HSE06 on r²SCAN geometries predicts that an O atom (bonded to 1 In, 1 Ga and 2 Zn; 3.93 Å from the defect) at interstitial H (charge +1; as a hydroxyl; nearest metals Ga at 2.5 Å, Zn at 2.5 Å, Zn at 2.7 Å, Ga at 2.7 Å and Ga at 2.8 Å) in amorphous InGaZnO$_4$ (a-InGaZnO$_4$) (remark: such values missed their lab check; a learned potential made the glass; includes a lasting rearrangement of the glass) has a ¹⁷O C_Q of -3.23 MHz.